Simulation summary

[r²SCAN] K2BaIrO5 [#71]: net magnetic moment μ = 0.00 μ_B/atom
[r2SCAN+rVV10] Ba7Bi2SbO2 [#139]: V/N = 34.5 Å³/atom
[r²SCAN] ordered CaGa0.75Al0.25 [#25]: bulk modulus B = 37 GPa
[r²SCAN] YAgSn2S4 [P2/m]: elastic stiffness constant C46 = 7.6 GPa
[r2SCAN+rVV10] K6Br5F [#12]: DOS effective mass md* of the conduction band = 0.41 mₑ, effective density of states at the conduction band edge at 300 K = 6.5e+18 cm⁻³, spacing of the two lowest CBs = 1.99 eV, hole effective mass = 3.9 mₑ, valence band DOS mass = 5.1 mₑ, effective valence band density of states (300 K) = 2.9e+20 cm⁻³
[r²SCAN] La8CuGa2 [#12]: Ga 4s orbital occupancy per atom = 1.2, occupied Ga 4s band center relative to the Fermi level = -5.87 eV, Ga 4p orbital occupancy per atom = 2.1, occupied Ga 4p band center relative to the Fermi level = -1.40 eV
[r²SCAN] BaZnSn3 [#107]: L* value = 81, a* = -3, yellowness (b*) = -1, CIE 1976 a,b chroma = 3
[r2SCAN+rVV10] C34H30N2NiO12 [#2]: mean Bader effective charge QB of N = -1.31 e, mean Bader effective charge QB of H = 0.27 e, mean Bader effective charge QB of Ni = 1.34 e, mean Bader effective charge QB of C = 0.25 e, mean Bader effective charge QB of O = -1.26 e
[HSE] C30H46 [#2]: theoretical minimum direct band gap = 5.36 eV, theoretical band gap including spin-orbit coupling = 5.27 eV
[r²SCAN] HfNbRh6 [#123]: elastic shear modulus = 146 GPa, Young's modulus = 368 GPa, Poisson's ratio σ = 0.26, density ρ = 12.5 g/cc, bulk modulus B = 257 GPa, universal anisotropy index A^U = 0.34
[r2SCAN+rVV10] GdI2Br [#12]: hole effective mass mh* at 2° to the [101] axis = 0.61 mₑ, m*h,b = 2.2 mₑ, hole effective mass mh* at 4° to the [10−1] axis = 2.5 mₑ
[r²SCAN] Cr3N2 [#139]: orbital-resolved DOS at EF for Cr 3d (eV⁻¹ per Cr atom) = 0.14, orbital-resolved DOS at EF for N 2p (eV⁻¹ per N atom) = 0.028
[r²SCAN] LiTa3Rh4Sb4 [#121]: electron effective mass m* = 0.50 mₑ
[r²SCAN] Co3S4 [C2/m]: Co 3d orbital occupancy per atom = 7.6, normalized first moment of the occupied Co 3d projected density of states about the VBM = -2.42 eV, S 3p orbital occupancy per atom = 4.6, normalized first moment of the occupied S 3p projected density of states about the VBM = -4.34 eV
[r²SCAN] Pt6Zn5Al [#71]: Pt 5d orbital occupancy per atom = 9.3, occupied Pt 5d band center relative to the Fermi level = -3.69 eV, Zn 3d orbital occupancy per atom = 10, occupied Zn 3d band center relative to the Fermi level = -7.59 eV, Al 3p orbital occupancy per atom = 2.5, occupied Al 3p band center relative to the Fermi level = -5.00 eV
[r²SCAN] Ag5In [#65]: density of states at the Fermi level = 0.28 per eV per atom